- N-decorated O vacancy near the SiO2/Si(001) interface in model 2, 0.8 Å into the Si from interface 1: HISS (remark: one site in one model; includes a wider rearrangement of the stack; its depth differs with its charge; not checked against measurements) passivation energy E_pass vs. molecular N2 (E_F = E_v + E_g/2 of Si, exothermic if negative) -1.08 eV, reaction energy ΔE of defect + NH3 → passivated defect + 3/2 H2 (Fermi level at Si midgap, negative when exothermic) 0.14 eV
- α-cristobalite SiO2(101) slab bearing 4.9 single silanols (≡Si-OH) per square nanometer of surface, band of the O-H stretch of OH bonded to Si (the lower in wavenumber of 2 such; 2 modes per cell) at the reacting site after the step O-HfCl3* + Me2NNH2 → O-HfCl2(NHNMe2)* + HCl (earlier: HfCl4 binds at O-H and loses Cl as HCl), 1.6 nm² cell: rev-vdW-DF2 (remark: not checked against measurements; the product may have lower forms) per-cell infrared absorption intensity for light polarized normal to the surface 21 km/mol
- transition state of the gas-phase reaction MoOF4 + Si(OCH3)(OSiH3)3 → Mo(OSi(OSiH3)3)(CH3O)F4, singlet path; second reactant: a molecular model of a methoxy group; surface modeled: silica: ωB97X-V modulus of the imaginary frequency ω‡ 85 cm⁻¹, Hirshfeld group charge Q of the atoms originating from the first reactant -0.02 e
- zinc blende Al0.67Sc0.33N with Mg on 4.17% of the cation sites and Si on 4.17% of the cation sites, stress-free, one quasi-random Al28Sc16Si2Mg2N48 cell: r2SCAN+rVV10 (remark: not checked against measurements) energy relative to the wurtzite-type (B4) structure 96.5 meV per formula unit
- AlBr2–I bond-breaking step AlBr2I* → AlBr2* + I* on Al-terminated D023-ZrAl3(110): r2SCAN+rVV10//rev-vdW-DF2 (remark: this method puts whole depositions too far uphill) ΔE_r (each adsorbed species calculated separately) -0.14 eV
- AlAs (F-43m) with C replacing 3.12% of the As atoms (6.8×10²⁰ cm⁻³), periodic array of neutral dopants, at the undoped r2SCAN lattice, no spin-orbit coupling: HSE06 on r2SCAN geometries (remark: not checked against measurements) carrier group velocity at the Fermi surface divided by that of the pristine host band, corrected for the array's zone folding 0.99, Bloch character of the unfolded band at the Fermi energy 93 %, C character of the band at the Fermi surface 1.0 %, host band weight on the substitution site before doping (at the Fermi surface) 2.6 %
- MFM capacitor at V = 0 (film: Pca21 Hf0.5Zr0.5O2 (001), both electrodes: RuO2 (100) with O termination), 8 cation planes thick, ordered alloy, rutile RuO2 strained to fit the film, abrupt single-domain model, polarization counted from cubic fluorite, with 1/2 O removed for each outermost cation at its top interface, polarized away from the top interface: r2SCAN+rVV10 (remark: not checked against measurements; sensitive to spin) electric flux density D at mid-thickness of the film 50.8 μC cm⁻²
- antipolar orthorhombic (Pbca) Hf0.25Zr0.75O2 with Mg on 6.25% of the cation sites and compensating vacancies on 3.12% of the O sites, stress-free, one quasi-random Zr23Hf7Mg2O62 cell: DFT-PBEsol (remark: not checked against measurements) smallest of the three pseudocubic lattice parameters 5.020 angstrom, intermediate pseudo-cubic cell parameter 5.091 angstrom, longest pseudocubic lattice parameter 5.201 angstrom
- reaction Si(CH3)2(OC(CF3)(CHC(CF3)(O)))* → hfac* + Si(CH3)2* on Cu(111), hfac: hexafluoroacetylacetonate: optB88-vdW//rev-vdW-DF2 (remark: not checked against measurements) ΔE_r (each adsorbed species calculated separately) 0.62 eV
- excess Re atom in non-crystalline Pd80Si20, relaxed from the largest voids, mean over sites: PBEsol on r2SCAN geometries (remark: the same calculation in r2SCAN missed its lab check; a learned potential made the glass; single hops understate the barrier to diffusion) lowest barrier for a single hop 0.97 eV
- Ni substituting for one Ru atom at a depth of 2.3 Å in Ru(10-11): RPBE on rescaled rev-vdW-DF2 geometries (remark: the same calculation in rev-vdW-DF2 missed its lab check on pure metals) E_sub (Ni replacing Ru, vs. solid Ru and FM solid Ni) 0.52 eV, E_segr from a like site at 4.4 Å depth to this site (negative if exothermic) 0.17 eV
- fluorinated rutile GeO2(110), with 5.6 terminal F and 5.6 bridging F per nm², after adsorbing 3.7 HF per nm², 1.07 nm² cell: r2SCAN+rVV10 (remark: a rebuilt layer, which a real surface needn't reach; from a provisional projection; sensitive to the slab's thickness) H-O ICOHP (avg.), added H attached to 1 O -9.08 eV, ⟨ICOBI⟩(H–O), added H, CN_O = 1 0.72
- monoclinic HfO2(-111) hydroxylated to 2.3 terminal OH/nm² and 2.3 bridging OH/nm², reaction O-H* + SiH2(NHtBu)2 → O-SiH2(NHtBu)* + tBuNH2 (first ligand exchange), 1.31 nm² cell: rev-vdW-DF2//r2SCAN+rVV10 (remark: not checked against measurements; a more strongly bound state lies off this path; the gas binds more strongly elsewhere, from where a barrier would be higher) reactant adsorption energy (negative if bound) -1.15 eV
- SiC (space group P63mc), C on Si's site at the Si core of the basal 90° Shockley partial, 4H polytype, Burgers vector 1/3⟨1-100⟩, line along ⟨11-20⟩, glide plane (0001), core structure: glide set, with the single-period reconstruction, one defect per 12.3 Å of line: DFT-r2SCAN distance between C and its closest neighboring atom at the core, charge 0 1.61 angstrom, net atomic charge of C at the dislocation core from Löwdin population analysis, charge state 0 -0.14 e, distance of the lowest-energy site from the dislocation core centre, charge state 0 1.3 angstrom, percentage excess in Voronoi volume, in the pristine core, at its preferred site in charge state 0 10.5 %
- wurtzite aluminum nitride (space group #186), complex formed by a S-for-N substitution and a Li-for-Al substitution (S_N–Li_Al), charge 0, spin 1/2, about Cs symmetry: PBEsol on HSE06 geometries net spin magnetization summed over all Al sites 0.02 electrons, net spin magnetization summed over all Li sites 0.03 electrons, net spin magnetization summed over all N sites 0.91 electrons, net spin magnetization summed over all S sites 0.04 electrons
- WO3 (amorphous), reaction W-O + H2S → W-SH + H-O of one molecule with one W-O bond, at one 2.02 Å bond picked as typical, with the attacked W bonded to 5 O, and the leaving O to 2 W at an angle of 170° to the bond: transition-state theory on r2SCAN+rVV10 (remark: not checked against measurements; a learned potential made the glass; other bonds change too; its cells are open ones, with large voids; the search is unsure in glasses with a metal; rough, as the saddle's unstable mode wasn't resolved; the attacked bond doesn't fully break; no tunnelling or back reaction) log10(k/s⁻¹) at 400 °C, with the molecule already next to the bond 3.3, decadic logarithm of the rate in s⁻¹, normalised per bond, with the dissolved molecules in equilibrium with 1 bar of gas at 400 °C 1.2, log10(k/s⁻¹) at 900 °C, with the molecule already next to the bond 6.8, decadic logarithm of the rate in s⁻¹, normalised per bond, with the dissolved molecules in equilibrium with 1 bar of gas at 900 °C 2.8
- a-Ga2O3, Ga atom (bonded to 4 O; to 5 O without the defect; 1.73 Å from the defect) at an O vacancy (charge 0; the missing O was bonded to 3 Ga; nearest metals Ga at 1.6 Å, Ga at 1.7 Å, Ga at 1.8 Å, Ga at 3.2 Å and Ga at 3.4 Å): LAK on r2SCAN geometries (remark: such values missed their lab check; a learned potential made the glass) C_Q(⁷¹Ga) 13.1 MHz
- ZrSiO4 (space group I41/amd), Al on Si's site next to a vacancy of O, in its lowest form at each charge: DD-r2SCAN (remark: the supercell may bias an open shell's anisotropy; not checked against measurements) rate of change of formation energy with (001) in-plane biaxial tensile strain at charge 0 6 meV/%, strain derivative of the defect formation energy for uniaxial stress along [100] (tensile strain positive), charge state 0, minimum over defect orientations -3 meV/%, strain sensitivity of the defect formation energy under [100] uniaxial tensile stress, signed maximum over orientations (q = 0) 8 meV/%
- antipolar orthorhombic (Pbca) Hf0.5Zr0.5O2 with Y on 12.5% of the cation sites and compensating vacancies on 3.12% of the O sites, clamped to the polar phase's (001) plane at 0% biaxial strain, in its own lowest orientation, one quasi-random Hf14Zr14Y4O62 cell: r2SCAN+rVV10 (remark: not checked against measurements) smallest of the three pseudocubic lattice parameters 5.079 angstrom, intermediate pseudo-cubic cell parameter 5.120 angstrom, longest pseudocubic lattice parameter 5.255 angstrom
- niobium phosphide (NbP) (space group #109), freestanding 1.09-nm-thick (112)-oriented thin film, 10 atomic layers, unlike faces with the top one Nb-terminated, with 3.4 F atoms/nm² adsorbed in an ordered layer on the top face: DFT-r2SCAN (remark: this method missed its lab check on elements' work functions; magnetic here, unlike the bulk, perhaps spuriously) work function Φ averaged over both faces 4.46 eV
- diamond cubic Si (space group Fd-3m), Bi on Si's site next to S on Si's site, charge 0, spin 1/2, about Cs symmetry, nucleus: Si with 4 Si at 2.36 to 2.37 Å, 5.87 Å from the atom with the most spin, mean of 2 alike: r2SCAN on HSE06 geometries (remark: probably depends on the cell's size) spin-up minus spin-down electron count in the atom's Voronoi cell 0.008 electrons
- missing O atom with S added, near the boundary of amorphous HfO2 on amorphous In2O3, 2.4 Å into the amorphous In2O3 from interface 1: DFT-r2SCAN (remark: one site in one model; a lower structure may be missing; the passivant doesn't stay bonded at the defect; a nearby site is lower; a lower state of another sort isn't counted; includes a wider rearrangement of the stack; not checked against measurements) energy required to remove the S atom to a free atom, with the Fermi level at the VBM of amorphous In2O3 7.21 eV, detachment energy of sulfur as a free atom when the Fermi level lies at midgap of amorphous In2O3 4.96 eV, E_bind of S (isolated-atom reference, positive = stable against loss of the atom), E_F at the amorphous In2O3 CBM 2.71 eV
- a shorted capacitor of polar (Pca21) Hf0.5Zr0.5O2 (001) between Ta-ended TaN(111) electrodes, 8 cation planes thick, ordered alloy, rock-salt TaN strained to fit the film, abrupt single-domain model, polarization counted from cubic fluorite, with 1/2 H added for each outermost cation at its top interface, polarized away from the top interface, planes counted from the interface that the polarization points away from: r2SCAN+rVV10 (remark: not checked against measurements) polar cation–anion off-centring along the film normal in cation layer 2 0.31 angstrom, polar cation–anion off-centring along the film normal in cation layer 3 0.32 angstrom, polar cation–anion off-centring along the film normal in cation layer 4 0.33 angstrom, polar cation–anion off-centring along the film normal in cation layer 5 0.33 angstrom, polar cation–anion off-centring along the film normal in cation layer 6 0.33 angstrom, polar cation–anion off-centring along the film normal in cation layer 7 0.33 angstrom
- O vacancy near the o-HfO2(100)/a-SiO2 interface, 5.8 Å into the orthorhombic HfO2 from interface 1, at a site bonded to 3 Hf: DFT-r2SCAN (remark: one site in one model; shallow levels aren't counted) favored charge state at E_F = E_V of orthorhombic HfO2 2 e, stable charge q for E_F at the CBM of orthorhombic HfO2 -2 e